According to r2SCAN meta-GGA, an O atom (bonded to 2 In, 1 Ga and 1 Zn; 2.92 Å from the defect) at an O vacancy holding two H (charge 0; as two H on metals; the missing O was bonded to 2 Ga and 1 Zn; nearest metals Ga at 1.9 Å, Zn at 2.1 Å, Ga at 2.2 Å, In at 3.4 Å and Ga at 3.7 Å) in low-density amorphous InGaZnO4 (5.24 g/cm³) (remark: such values missed their lab check; a learned potential made the glass) has a nuclear quadrupole coupling constant C_Q of ¹⁷O of 2.40 MHz and an EFG asymmetry parameter η of 0.62.
At the B2GP-PLYP-D3(BJ)//ωB97X-D3(BJ) level, gaseous BF(OH2) (name: aquafluoroboron) (remark: not checked against measurements) shows a VDE (fragmented anion, loosely held together) of 1.26 eV.
According to DFT (PBEsol), complex of one Au atom on an Al site and one Al vacancy in AuAl (No. 11) (β = 92°) (remark: the same calculation in r2SCAN missed its lab check on diffusion in compounds) has an effective defect formation energy in the stoichiometric compound at 300 °C of 1.80 eV.
At the transition-state theory on r2SCAN+rVV10 (no better than guessing on published processes) level, the initial uptake of isopropoxodimethylaluminium after the inhibitor bis(dimethylamino)dimethylsilane (100 Pa; a layer with a one-molecule gap in each cell wherever it stays) on bare Ru(0001) vs. a-Al2O3 (7.2 OH/nm²) (gas-phase precursor at a pressure of 10 Pa) (remark: this method missed its lab check on sticking probabilities; first steps on ideal surfaces, not a film's selectivity; one patch of a glass that a learned potential made; the slab has a lower form; this approach missed its lab check on selectivity; uptake on Ru(0001) may be too high) shows a log10 of the uptake rate ratio of Ru(0001) to Al2O3 at 150 °C of 0.0.
At the r2SCAN meta-GGA level, a zirconium atom occupying a hafnium lattice site adjacent to an interstitial hydrogen atom in monoclinic HfO2 (charge -1, C1 symmetry, local vibrational mode: the 3rd highest of 3) shows a harmonic vibrational frequency of 992 1/cm.
According to LDA on PBEsol geometries, nickel atoms randomly occupying aluminum lattice sites in Ni2Al3 (No. 164) (12.0 defects per 100 lattice sites, i.e. 20% of the Al sublattice) has a g(E_F), electronic density of states per atom at the Fermi level of 0.54 states/(eV atom).
At the HSE06 on r2SCAN geometries level, a Ga atom (bonded to 4 O; 3.02 Å from the defect) at interstitial H (charge +1; as a hydroxyl; nearest metals Ga at 2.4 Å, In at 2.7 Å, Ga at 2.8 Å, Ga at 3.0 Å and In at 3.2 Å) in amorphous In-Ga oxide (In:Ga = 2:1) (remark: such values missed their lab check; a learned potential made the glass) shows a C_Q(⁷¹Ga) of 10.4 MHz.
At the r2SCAN+rVV10 level, wurtzite-type AlN with zinc substituted on 8.33% and silicon on 8.33% of the cation sites ((0001) thin film under +3% biaxial strain, one quasirandom Al40Zn4Si4N48 supercell) shows an effective coordination number of N of 3.8 and an average length of bonds to N of 1.905 Å.
At the r2SCAN meta-GGA level, N on O's site in tetragonal BaTiO3 (P4mm) (on the 2c site with 2 Ti neighbours at a mean 1.99 Å) (remark: the perfect host is probably unstable at 0 K; the spin is unsure) shows a no. of unpaired e⁻ (charge +5) of 0.0, a no. of unpaired e⁻ (charge +4) of 1, a no. of unpaired e⁻ (charge +2) of 1, a no. of unpaired e⁻ (charge 0) of 1, a no. of unpaired e⁻ (charge -1) of 0.0 and a N site-projected magnetic moment inside the PAW augmentation sphere, defect charge +4 of 0.33 Bohr magnetons.
According to rev-vdW-DF2, V3Al (Pm-3n) (remark: has imaginary modes) has a harmonic formation enthalpy at 298 K of -0.123 eV/atom.
According to transition-state theory on rev-vdW-DF2//r2SCAN+rVV10, Mo(CO)6 adsorbed on a full inhibitor layer of butylamine (bound by BuNH2 → C4H11N*; 1.7 per nm²) on NH2/NH-terminated amorphous Si3N4 (4.3 NH2/nm², 4.3 NH/nm²) (1.16 nm² supercell) (remark: not checked against measurements; one patch of a glass that a learned potential made; the slab has a lower form; with estimated vibrations) has an Arrhenius activation energy of molecular desorption at 250 °C of 0.36 eV, a log10 k_des (k_des in s⁻¹) for desorption of the intact molecule at 150 °C of 12.1 and a log10 k_des (k_des in s⁻¹) for desorption of the intact molecule at 250 °C of 12.9.
According to rev-vdW-DF2, C6* (chain) → 2 CCC* on Ru(0001) (chain-C6: a chain of bare carbon atoms) (remark: this method missed its lab check) has a transition-state energy relative to the adsorbed reactant of 1.22 eV.
At the r2SCAN+rVV10//rev-vdW-DF2 level, the reaction Cu(iPr-amd)* → Cu(CH3CH(CH2)NC(CH3)NCH(CH3)CH3)* + H* on Al-terminated θ-CuAl2(001) precovered with 15.9 Al per nm² (1.83 nm² cell, iPr-amd: N,N'-diisopropylacetamidinate) (remark: the same calculation in rev-vdW-DF2 missed its lab check on clean surfaces' barriers; the clean surface was searched harder than the layer) shows a TS energy shift, covered minus clean surface, gas-referenced of -0.03 eV.
At the B3LYP-D4/C-PCM level, the aqueous cleavage of the Si-N bond of Si(NHSiH3)2(NH2)-NH2 (a cluster model of silicon nitride) by water (3 further explicit waters, in pure water, associative path) (remark: this method missed its lab check; ωB97M-V's Si-N barriers are far below those from measured etch rates) shows a G(top) − G(bottom) at 25 °C for the two points that set the ωB97M-V barrier of 77.3 kJ mol⁻¹.
At the rev-vdW-DF2 level, the reaction Ti(N(CH3)2)3(Cp)* → Ti(cyclo[CCHCHCHCH])(N(CH3)2)3* + H* on Al-terminated γ-TiAl(110) (remark: this method puts whole depositions too far uphill) shows a ΔE_r (each adsorbed species calculated separately) of -0.44 eV.
At the r2SCAN meta-GGA level, diffusion of the interstitial H along the Σ19 (331)[1-10] symmetric tilt grain boundary in diamond-cubic Si (q = 0) (remark: not checked against measurements) shows a migration energy barrier in the [1-10] direction of 0.52 eV, a migration energy barrier in the [11-6] direction of 0.65 eV, a lowest activation energy for migration along the boundary minus that in the bulk of 0.13 eV and a migration barrier in the easiest direction minus the bulk's, plus the segregation energy of -0.31 eV.